Simulation summary

Within r²SCAN, F on the O site in IrO2 (iridium dioxide) (space group P42/mnm, #136) (1 in 16) is found to have an energy of substitution of 0.1 eV.